DFT results

[r2SCAN+rVV10] SrGa4(101) on rhombohedral MoS2(0001): minimum atom–atom distance between film and substrate = 2.97 Å, interfacial dipole = -2.27 eV
[r2SCAN+rVV10] Im-3m Cr(100) on P63/mmc InSe(0001): minimum atom–atom distance between film and substrate = 2.49 Å, interfacial dipole = -1.36 eV
[r2SCAN+rVV10] CoAl(110) on CuAlTe2(110): minimum atom–atom distance between film and substrate = 2.27 Å, interfacial dipole = 0.483 eV
[r2SCAN+rVV10] Mg(0001) on Ge(111): minimum atom–atom distance between film and substrate = 2.69 Å, interfacial dipole = -0.829 eV
[r2SCAN+rVV10] CaTe(100) on Si(100), lattice match 2: minimum atom–atom distance between film and substrate = 2.69 Å, interfacial dipole = -1.36 eV
[r2SCAN+rVV10] PrOCl(001) on PdP2O6(010): minimum atom–atom distance between film and substrate = 2.57 Å
[r2SCAN+rVV10] FeAl3Si2(001) on RbDyO2(0001): minimum atom–atom distance between film and substrate = 3.62 Å, interfacial dipole = 3.18 eV
[r2SCAN+rVV10] Ir(100) on CaHCl(001): minimum atom–atom distance between film and substrate = 2.42 Å, interfacial dipole = 1.28 eV
[r2SCAN+rVV10] P21/m HfS3(001) on P3121 AlAsO4(10-12), fit 2: minimum atom–atom distance between film and substrate = 1.55 Å
[r2SCAN+rVV10] MoP(10-10) on Cu2CdGeS4(110): minimum atom–atom distance between film and substrate = 2.24 Å, interfacial dipole = 0.804 eV
[r2SCAN+rVV10] Pm-3m MgAu(100) on Cmce LaOS(111): minimum atom–atom distance between film and substrate = 1.92 Å, interfacial dipole = 1.27 eV
[r2SCAN+rVV10] Fm-3m Au(110) on Ia-3 Sc2O3(110): minimum atom–atom distance between film and substrate = 2.23 Å, interfacial dipole = 1.49 eV
[r2SCAN+rVV10] Pd(100) on Sr2TiO4(001): minimum atom–atom distance between film and substrate = 2.18 Å, interfacial dipole = 3.03 eV
[r2SCAN+rVV10] Zr5Ge3(0001) on CaIn2P2(0001): minimum atom–atom distance between film and substrate = 2.58 Å, interfacial dipole = -1.42 eV
[r2SCAN+rVV10] PtSe2(0001) on La2SiO5(10-1): minimum atom–atom distance between film and substrate = 2.90 Å, interfacial dipole = 0.156 eV
[r2SCAN+rVV10] NiSb(10-11) on AgLaOS(001), lattice match 3: minimum atom–atom distance between film and substrate = 2.24 Å, interfacial dipole = 0.539 eV
[r2SCAN+rVV10] IrSi(010) on CaCd2P2(10-11): minimum atom–atom distance between film and substrate = 2.16 Å, interfacial dipole = 1.66 eV
[r2SCAN+rVV10] Fm-3m Au(100) on I41/amd ZrSiO4(110): minimum atom–atom distance between film and substrate = 2.37 Å, interfacial dipole = 0.368 eV
[r2SCAN+rVV10] RbPrSe2(10-11) on Si(111), lattice match 3: minimum atom–atom distance between film and substrate = 2.36 Å
[r2SCAN+rVV10] TaC(100) on ScTaO4(010): minimum atom–atom distance between film and substrate = 2.18 Å, interfacial dipole = 0.467 eV
[r2SCAN+rVV10] hexagonal La(0001) on CaSO4(001): minimum atom–atom distance between film and substrate = 2.70 Å, interfacial dipole = 1.01 eV
[r2SCAN+rVV10] Hf5Ge3(10-10) on CdTe(110): minimum atom–atom distance between film and substrate = 2.76 Å, interfacial dipole = -0.431 eV
[r2SCAN+rVV10] Fm-3m Pt(100) on Cmce Ba2PdF6(100): minimum atom–atom distance between film and substrate = 2.14 Å, interfacial dipole = 0.844 eV
[r2SCAN+rVV10] PtSe2(0001) on CaIr2P2(0001): minimum atom–atom distance between film and substrate = 2.41 Å, interfacial dipole = 0.746 eV